Simulation summary

DFT-LDA predicts that LiYTe₂ in R3m, no. 160 has an enthalpy of formation of -0.98 eV atom⁻¹.
r2SCAN+D3(BJ) gives NaCd₂GaS₄ in I4̄2m, no. 121 an enthalpy of formation of -1.02 eV atom⁻¹.
rev-vdW-DF2 predicts that NbW₂Au₃ in P4/mmm, no. 123 (remark: doubtful: it includes the strain energy of another functional's geometry) has an enthalpy of formation of 0.22 eV atom⁻¹.
DFT-LDA gives Sc₆Sn₂C in Fm3̄m, no. 225 an enthalpy of formation of -0.71 eV atom⁻¹.
BEEF-vdW gives Zr2Ti2CoIrSi4 in C222 an enthalpy of formation of -0.67 eV atom⁻¹.
TM gives ScPd₂Zn₃ in P6/mmm, no. 191 an enthalpy of formation of -0.53 eV atom⁻¹.
PET-OMat-S (machine-learned potential) predicts that SrGa₂S₂Se₂ in Cccm, no. 66 has an enthalpy of formation of -1.11 eV atom⁻¹.
r2SCAN meta-GGA predicts that YZnPO in P4/nmm, no. 129 has an enthalpy of formation of -2.08 eV atom⁻¹.
optB88-vdW predicts that NbCu₃ in Pm3̄m, no. 221 has an enthalpy of formation of 0.35 eV atom⁻¹.
r2SCAN+D3(BJ)-ATM gives CsRbLiBi in P2₁/m, no. 11 an enthalpy of formation of -0.56 eV atom⁻¹.
HSE06 hybrid DFT gives In₂CoNiSb₂ in R3m, no. 160 an enthalpy of formation of -0.08 eV atom⁻¹.
MS-B86bl gives Ca₂GaAl in Cmcm, no. 63 an enthalpy of formation of -0.31 eV atom⁻¹.
vdW-DF3-opt1 predicts that ScAuS₂ in R3m, no. 160 has an enthalpy of formation of -1.23 eV atom⁻¹.
OFR2 predicts that BaZnGe in P-6m2 has an enthalpy of formation of -0.56 eV atom⁻¹.
r2SCAN+rVV10 gives In₃TeS₂ in C2/m, no. 12 an enthalpy of formation of -0.63 eV atom⁻¹.
GAM gives Na₂ZnSnTe₄ in I4̄, no. 82 an enthalpy of formation of -0.46 eV atom⁻¹.